DFT results

Task: estimate the r²SCAN+rVV10 with HSE06 band edges result for the point defect F_O in α-MoO₃ (4c lattice site at (0.09, 0.25, 0.52) in reduced coordinates) (remark: further charges may be stable).
Answer: number of unpaired electrons per defect of charge +1 0.00 and number of unpaired electrons per defect of charge 0 1